DFT results

Cs2GeCl4(001) slab in Pnma, #62 | r²SCAN+rVV10 | γ_surf: 0.19 J/m^2
BePd5Mg4 in Cmmm, #65 | DFT (r2SCAN) | bulk modulus B0: 111 GPa
Mg2Cu3BiO6 in C2/m, #12 | hybrid DFT (HSE06) | net magnetization: 0.00 Bohr magnetons per atom
Mg2BaLi2SiTe2 in R-3m, #166 | DFT (r2SCAN) | calculated Eg: 0.79 eV
Al4Zr12N9 in P-62m | DFT (r2SCAN) | mass per unit volume: 6.24 g/cm^3 | formation energy with respect to competing phases: 155 meV/atom | crystal binding energy relative to isolated atoms: 6.44 eV per atom | DOS(EF): 0.39 per eV per atom
SnAg2RaS4 in P3121, #152 | DFT (r2SCAN) | mass per unit volume: 5.34 g/cm^3 | formation energy with respect to competing phases: 5 meV/atom | crystal binding energy relative to isolated atoms: 3.67 eV per atom
TaAu3Te4 in P-43m, #215 | r²SCAN+rVV10 | mass per unit volume: 8.88 g/cm^3 | crystal binding energy relative to isolated atoms: 3.92 eV per atom
Al2CuCsSe4 in Ima2, #46 | DFT (r2SCAN) | E_f: -1.04 eV per atom
BeMn15VNb15(20-25) slab in R3m, #160, no spin | DFT (r2SCAN) | γ_surf: 3.04 J/m^2
La4SrO7(20-3) slab in C2/m, #12 | DFT (r2SCAN) | γ_surf: 0.80 J/m^2
Zr10Sc10Sr4BaSb10S5 in I4/m, #87 | DFT (r2SCAN) | mass per unit volume: 5.50 g/cm^3 | formation energy with respect to competing phases: 45 meV/atom | crystal binding energy relative to isolated atoms: 4.87 eV per atom | DOS(EF): 0.66 per eV per atom
RuNi2V5 in Pmm2, #25 | DFT (r2SCAN) (remark: the magnetic order is undecided) | largest atom-resolved magnetic moment: 0.54 μB | magnetization: 0.00 T | absolute value of the spin polarization at EF: 0.00 % | energy gain of the FM state over the most stable alternative spin configuration: -3 meV per magnetic atom